Task: estimate the r2SCAN+rVV10 result for ZrNiCuZn [F-43m] (with the lattice vectors of TiNiCuZn).
Answer: magnetization M 0.0 Bohr magnetons per atom

Q: What does WC give for Sc2HfTe4 [Cmmm] (under biaxial strain of +2% in the (001) plane, other dimensions fixed)?
A: The density of states within about 0.2 eV of the Fermi energy is 0.649 states/eV per atom.

In experiments on unstrained LiZnAs (F-43m), the band gap is 1.51 eV.
Q: What does r2SCAN meta-GGA give for Nowotny–Juza lithium zinc arsenide (uniaxial [110] strain of +2%)?
A: The calculated minimum vertical band gap is 1.117 eV.

Task: estimate the DFT (PBEsol) result for SnPAsO6 [P312].
Answer: heat of formation -1.6 eV/atom

Q: What does LAK give for WPtGe [P4/nmm] (remark: doubtful: it includes the strain energy of another functional's geometry)?
A: The heat of formation is 0.1 eV/atom.

Q: What does MACE-MPA-0+D3(BJ) (machine-learned potential) give for AlPSe3 [C2/m]?
A: The mean atomic volume is 26 Å³ per atom.

Q: What does MACE-MPA-0 (machine-learned potential) give for L12 Pt3Sn (under biaxial strain of +1% in the (111) plane, other dimensions fixed)?
A: The total energy per atom referenced to zero strain is 4.529 meV atom⁻¹ and the mean in-plane normal stress in the tension-positive convention is 4.240 GPa.

Task: estimate the DFT (PBEsol) result for MnCoNiTl [F-43m] (with the lattice vectors of MnCoNiSn) (remark: without LO-TO splitting).
Answer: highest-frequency Γ mode without LO–TO splitting 242 cm-1

Task: estimate the r2SCAN meta-GGA result for SnSi5 [I-4m2] (uniaxial [110] strain of +1.2%).
Answer: calculated minimum vertical band gap 0.409 eV

Task: estimate the r2SCAN meta-GGA result for aluminium monoxide (AlO) [Imm2].
Answer: mean high-frequency relative permittivity 4.038 and zero-frequency electronic refractive index (directional average) 2.010

Q: What does DFT (PBEsol) give for MgZn2S2Se [Imm2] (remark: without LO-TO splitting)?
A: The highest-frequency Γ mode without LO–TO splitting is 364 cm-1.

In experiments on unstrained Si3N4 (c (cubic), Fd-3m), the band gap is 4.8 eV.
Q: What does r2SCAN+D3(BJ) give for cubic silicon nitride (strained +5.4% in shear between [001] and [110])?
A: The calculated minimum vertical band gap is 3.321 eV.

Task: estimate the DFT (PBEsol) result for Cd2SnPbPBi3 [P1] (with the lattice vectors of Cd2SnPbPSb3) (remark: doubtful: the cells may differ in a second way, such as a distortion that only some of them made, so their differences needn't come from the stated change; without LO-TO splitting).
Answer: highest-frequency Γ mode without LO–TO splitting 316 cm-1

Q: What does PET-OMat-S (machine-learned potential) give for Y3LuNi4Sb4 [P-43m]?
A: The heat of formation is -0.9 eV/atom.

Q: What does SevenNet-0 (machine-learned potential) give for LaAgCdSb2 [P3m1] (strained +1.5% in shear between [11-20] and [1-100]) (remark: without LO-TO splitting)?
A: The highest-frequency Γ mode without LO–TO splitting is 135 cm-1.

Task: estimate the MS0 result for Sn2CSi [C2].
Answer: density of states within about 0.2 eV of the Fermi energy 0.243 states/eV per atom